Relaxed structures from a DFT study of the aqueous oxidation of the Si-Ge bond of Si(GeH3)(SiH3)(OH)-GeH3 (a cluster model of SiGe) by H2O2; 3 further explicit waters, multistep oxidation

They can include metastable forms and fragments. Learned potentials proposed many of the starting structures.

The reactants' complex (2 Ge, 18 H, 6 O and 2 Si atoms, singlet), relaxed in B3LYP-D4 in a continuum of water:
28
pbc="F F F"
O -1.293 0.508 0.34
Si 0.095 0.344 1.264
Si 0.205 2.063 2.868
Ge -0.049 -1.767 2.385
Ge 2.069 0.481 -0.095
O -2.204 -1.429 -1.286
O -1.221 -1.475 -2.338
O 0.634 -3.117 -1.302
O -1.26 2.608 -1.263
O -0.208 0.971 -3.153
H -1.357 1.338 -0.22
H -0.992 2.045 3.752
H 1.417 1.884 3.713
H 0.282 3.399 2.217
H 1.32 -2.126 2.997
H -0.465 -2.902 1.426
H -1.088 -1.713 3.525
H 3.325 0.362 0.795
H 2.135 1.839 -0.829
H 2.146 -0.626 -1.169
H -1.861 -0.712 -0.684
H -0.529 -2.099 -1.973
H 0.314 -3.393 -0.427
H 1.389 -2.538 -1.106
H -2.128 2.924 -1.556
H -0.891 2.095 -2.029
H -0.537 0.095 -2.839
H 0.751 0.941 -3.013

The products' complex (2 Ge, 18 H, 6 O and 2 Si atoms, singlet), relaxed in B3LYP-D4 in a continuum of water:
28
pbc="F F F"
O 0.527 0.41 -1.392
Si 0.375 -0.995 -0.528
Si -0.65 -2.538 -1.974
Ge 2.545 -1.669 0.254
Ge -0.93 -1.605 2.337
O -1.717 1.836 -2.148
O -0.613 -0.716 0.767
O 1.949 2.27 -0.157
O 0.018 3.205 1.506
O -2.063 1.678 0.626
H -0.914 1.285 -1.998
H -0.937 -3.804 -1.248
H -1.936 -1.994 -2.491
H 0.228 -2.854 -3.133
H 3.18 -0.56 1.125
H 2.477 -2.955 1.107
H 3.499 -1.942 -0.929
H -2.059 -0.796 2.983
H 0.382 -1.561 3.131
H -1.346 -3.033 1.958
H -2.319 1.269 -2.654
H -1.61 0.811 0.717
H 2.604 1.81 0.392
H 1.083 1.132 -0.969
H -0.193 4.142 1.382
H 1.292 2.65 0.485
H -2.085 1.815 -0.348
H -0.787 2.711 1.196

An intermediate (2 Ge, 18 H, 6 O and 2 Si atoms, singlet), relaxed in B3LYP-D4 in a continuum of water:
28
pbc="F F F"
O -0.442 -1.529 -1.012
Si 0.463 -0.06 -1.034
Si 2.48 0.017 -2.237
Ge -0.073 1.885 0.295
Ge -0.907 0.843 -2.974
O 1.773 -2.091 0.383
O 1.263 -0.73 0.541
O -0.179 -1.097 2.573
O -2.145 -1.864 1.113
O -0.667 1.043 3.96
H -0.892 -1.759 -1.839
H 3.71 -0.323 -1.468
H 2.659 1.396 -2.773
H 2.432 -0.894 -3.418
H 0.807 2.162 1.541
H -1.536 1.806 0.796
H 0.015 3.141 -0.606
H -0.278 2.058 -3.723
H -2.329 1.359 -2.586
H -1.205 -0.179 -4.121
H 1.011 -2.527 -0.054
H -0.287 1.812 3.502
H -0.359 -0.251 3.107
H 0.46 -0.874 1.774
H -1.046 -1.386 2.109
H -1.628 -1.764 0.275
H -2.869 -1.22 1.046
H -0.232 1.027 4.828
